| Formula | Functional | Remark | Result |
|---|---|---|---|
| TaO2(110) [P4_2/mnm]/LaRh2(111) [Fd-3m] interface | r²SCAN+rVV10 | - | work of separation 2.29 J m⁻²; shortest distance across the interface 2.18 Å; ΔΦ (TaO2 relative to LaRh2) 0.97 eV |
| Pm-3m YbHg(110) on R-3m Sb2Te2Se(0001) | r²SCAN+rVV10 | - | shortest distance across the interface 2.97 Å; interface dipole Δ -0.59 eV |
| Si(111) contacted by YSi, with segregated O | r²SCAN with HSE06 band edges | this method failed its lab check | Schottky barrier height for electrons 0.56 eV; Schottky barrier height for holes 0.56 eV |
| Si3N4(10-10) [P31c]/Rh(110) [Fm-3m] interface | r²SCAN+rVV10 | this method missed its lab check | cross-plane DC dielectric constant of the film 7.85 |
| Ca5Ag3 on Si(111) | r2SCAN | - | γ_int 0.02 J m⁻² |
| diamond(100) contacted by Re | r²SCAN with HSE06 band edges | this method failed its lab check | Schottky barrier height for electrons 4.26 eV; Schottky barrier height for holes 1.04 eV |
| In0.625Al0.375As0.5625Sb0.4375/GaSb on GaSb(001) | HSE06 + SOC | - | conduction band step from In0.625Al0.375As0.5625Sb0.4375 to GaSb 0.251 eV; valence band step from GaSb to In0.625Al0.375As0.5625Sb0.4375 -0.426 eV; computed bandgap of In0.625Al0.375As0.5625Sb0.4375 0.764 eV; computed bandgap of GaSb 0.589 eV |
| B(11-20) [R-3m]/AlF3(11-20) [R-3c] interface | r²SCAN+rVV10 | - | work of separation 1.83 J m⁻²; shortest distance across the interface 1.47 Å; interface dipole Δ -1.62 eV |
| ZnO(0001) contacted by Ca5Sb3 | r2SCAN | - | γ_int -1.84 J m⁻² |
| MgTiO3(10−14)–Ta(110) interface | r²SCAN+rVV10 | - | interfacial separation 1.41 Å |
| AlN/Al0.625Ga0.375N on GaN(0001) | HSE06 + SOC | this method failed a lab check: barrier for holes | valence band step from Al0.625Ga0.375N to AlN -0.152 eV |
| TaSb2(10-1) [C2/m]/MoO3(100) [Pnma] interface | r²SCAN+rVV10 | - | shortest distance across the interface 2.01 Å; interface dipole Δ -1.79 eV |